{"formula": "the reaction (CH3)2NNH2* → N(CH3)2* + NH2* on Rh(111) precovered with 1.3 hfac per nm²", "case": "1.57 nm² cell, hfac: hexafluoroacetylacetonate", "xc": "harmonic transition-state theory on RPBE//rev-vdW-DF2", "remark": "may be too fast, as any rise to the separated fragments isn't counted", "log10 of the forward rate constant in s⁻¹ at 200 °C": 9.0, "log10 of the forward rate constant in s⁻¹ at 300 °C": 9.9, "log10 of the forward rate constant in s⁻¹ at 400 °C": 10.6}
{"formula": "the reaction Ni(CH2CHCH2)2* → Ni(CH2CHCH2)(CH2CHCH)* + H* on Al/Ni-terminated NiAl(110) precovered with 2.1 CH3CH(CH2)CH3 per nm²", "case": "0.94 nm² cell", "xc": "harmonic transition-state theory on r²SCAN+rVV10//rev-vdW-DF2", "remark": "the same calculation in rev-vdW-DF2 missed its lab check on clean surfaces' barriers; may be too fast, as any rise to the separated fragments isn't counted", "log10 of the forward rate constant in s⁻¹ at 200 °C": 8.1, "log10 of the forward rate constant in s⁻¹ at 300 °C": 9.1, "log10 of the forward rate constant in s⁻¹ at 400 °C": 9.7, "log10 of the reactive sticking probability at 300 °C, assuming no blocking by the layer": 0.0}